## coesite (SiO₂), (100) in-plane biaxial strain of -2%
r2SCAN meta-GGA results
maximum distance from Si to its first-shell neighbors: 1.619 Å
lattice strain perpendicular to the (100) planes: 1.063 %